Simulation summary

LiNbMoO<sub>6</sub> in P-4 / r2SCAN / volume 11.3 Å³/atom
CrBrCl in Pmn2<sub>1</sub> / PET-OMat, harmonic (on a structure that the potential relaxed and DFT didn't) / lowest optical phonon at Γ (negative if imaginary) by a learned potential 35 cm⁻¹ / highest phonon at Γ without the LO shift by a learned potential 304 cm⁻¹ / lowest phonon among the waves that double the cell (negative if imaginary) by a learned potential 26 cm⁻¹ / most imaginary phonon (negative, or 0 if there is none) by a learned potential 0 cm⁻¹ / top of the phonon spectrum by a learned potential 311 cm⁻¹ / mean phonon frequency by a learned potential 143 cm⁻¹
Eu<sub>2</sub>Pd<sub>4</sub>CuAu in P4/mmm / r2SCAN / net moment 0.00 μB/atom
Ho<sub>5</sub>Tl<sub>3</sub> in C2/m, nonmagnetic calculation / r2SCAN / volume 28.4 Å³/atom
VMoRe<sub>2</sub> in Fm-3m, nonmagnetic calculation / r2SCAN / shear modulus 148 GPa / Young's modulus 383 GPa
Na<sub>3</sub>W<sub>2</sub>Br<sub>9</sub> in Cm / r2SCAN+rVV10 / largest atomic moment 1.34 μB / magnetisation 0.00 T / lead of parallel spins over the best other order -129 meV per magnetic atom
SrCo<sub>3</sub>O<sub>6</sub> in P-31m / r2SCAN (remark: the magnetic order is undecided) / net moment 0.00 μB/atom
CsAgAs₂O₆ in P1 / r2SCAN / density 4.50 g/cm³ / energy above competing phases 48 meV/atom / cohesive energy 3.93 eV/atom